At the r2SCAN+rVV10 level, MoF₆ on fluorinated m-HfO₂(001) (7.6 bridging F/nm²) (0.95 intact molecules per nm²) (remark: not checked against measurements; partly dissociated, with a bond stretched by over 18%; one of several forms of this termination; the surface is metastable, as it has a lower form; at best metastable, as a reacted form is lower in r2SCAN+rVV10) shows an adsorption energy (negative if bound) of -1.65 eV.
At the LC-ωPBE-D3(BJ)/SMD//B3LYP-D4 with no outer waters level, the aqueous conversion of [Ga(C6H4O2)(H2O)4]⁺ (octahedral, singlet, ligand bound by 2 phenolic O) to [Ga(C6H5O2)(OH)(H2O)4]⁺ (octahedral, singlet, ligand bound by 1 phenolic O, protonated at phenolic O) (balanced by liquid water; ligand, in any protonation state: catecholate) (remark: not checked against measurements) shows a standard Gibbs energy difference (products − reactants) at 25 °C of 34.8 kJ/mol.
According to LDA, monoclinic (P21/c) HfO2 with Ti on 25% of the cation sites (stress-free, one quasi-random Hf24Ti8O64 cell) has a direction-averaged clamped-strain static permittivity of 21.4, a smallest principal component of the clamped static dielectric tensor of 16.3, an intermediate principal low-frequency dielectric constant at constant strain, ionic plus electronic of 22.4 and a maximum principal value of the clamped static dielectric tensor (constant strain) of 25.4.
According to RPBE//rev-vdW-DF2, cyclo[CH₂CH₂CH₂CHCH]_ads → cyclo[CH₂CH₂CHCHCH]_ads + H_ads at the Al/Sc-terminated Al₃Sc(111) surface (remark: the reactant is unbound in this method, so this means little) has an activation energy (E_a) relative to the adsorbed reactant state of 0.70 eV.
At the GGA-PBEsol level, a single Co adatom on one layer of pseudomorphic Mo on Ru(0001) (remark: not checked against measurements; functionals disagree on its spin; the added element's arrangement is assumed) shows a lowest hopping diffusion barrier of 0.314 eV.
According to rev-vdW-DF2, the decomposition of the HF adsorbate to F and H adatoms on cobalt (0001) has a F-H separation at the saddle point for the dissociating bond of 1.33 Å, a magnitude of the imaginary vibrational wavenumber at the saddle point, slab kept rigid of 990 cm^-1, a total net Bader charge of the adsorbed species in the TS geometry of -0.51 e and a ΔE_ZPE‡ for the forward reaction of -0.14 eV.
At the r2SCAN+rVV10 level, the etch step CH3F(g) → CH3 (on 2 Cu) + F (on 2 Cu) (CH3F breaking its C-F bond) on Cu (100) surface, no adsorbates (1.01 nm² surface cell) shows a ΔE_ZPE for the barrier measured from the adsorbed state of -0.13 eV, a zero-point energy correction to the transition-state energy, relative to the separated reactants of -0.11 eV, a zero-point vibrational energy correction to the adsorption energy before reaction of 0.02 eV and a reaction ZPE change, ΔZPE_rxn (product minus separated reactants) of -0.10 eV.
At the ωB97M-V//ωB97X-D3(BJ) level, the gas-phase dissociation Ir(Me-amd)⁻ (rearranged) → Ir⁻ + Me-amd (Me-amd: N,N'-dimethylacetamidinato) (remark: not checked against measurements) shows an energy of dissociation at 0 K of 2.36 eV.